An ordered monolayer of the alkyne C20H38 (R-C≡CH → RCC* + ½ H2, R = octadecyl) on bare Ag(111) substrate (packing density 4.63 molecules/nm², 1 per supercell) was studied in rev-vdW-DF2, where its number of gauche bonds in the tails equals 0 per cell, its mean number of bonds to the surface equals 3 per molecule and its mean bond length from the molecule's C to the surface's Ag equals 2.30 Å. a MoP(10-11) slab in P-6m2 (WC-type structure, 16.8 Å slab, relaxed in the 1×1 cell, cut between atomic planes 1.75 Å apart, with Mo outermost on one side and P on the other, on the side cut with Mo outermost, for the outermost P atom) was studied in r2SCAN meta-GGA (remark: r2SCAN probably overstates the clean faces' magnetism), where its outward displacement from the bulk site equals 0.60 Å, its lateral displacement from the bulk site equals 1.71 Å, its Bader charge equals -0.70 e, its shortest P-Mo distance equals 2.457 Å and its atomic magnetic moment equals 0.03 μB.